ZnSnSbBi in R3m, no. 160, (11-20) slab, 4.5 Å thin film by HSE06 hybrid DFT (remark: doubtful: this k-mesh is coarse for a metal) => VBM depth below vacuum 4.95 eV